{"compound": "ZrV3Ru4", "space_group": "Im-3m", "method": "LDA (VWN)", "remark": "doubtful: it includes the strain energy of another functional's geometry", "energy of mixing from VRu and ZrRu in the Pm-3m structure [meV/atom]": 99.34}
{"compound": "C3Si2", "space_group": "I41/amd", "method": "HSE06", "calculated band gap [eV]": 0.00}
{"compound": "MgTi3N2", "space_group": "P63/mmc", "method": "HSE06", "density of states within about 0.4 eV of the Fermi level [states/eV per atom]": 0.345}
{"compound": "SnCo2Sc", "space_group": "Fm-3m", "system": "under 15 GPa pressure", "method": "HISS", "net magnetic moment [μB/atom]": 0.73, "experimental value": "SnCo2Sc (Fm-3m) at ambient pressure: saturation moment per atom = 0.255 μB (at 4.2 or 5 K)"}